At the DFT-PBEsol level, diffusion of the interstitial O along the Σ5 (210)[001] symmetric tilt grain boundary in CsCl-type RuAl (remark: not checked against measurements) shows an energy change on moving the defect from bulk RuAl to the boundary (negative if energetically favourable) of -0.86 eV.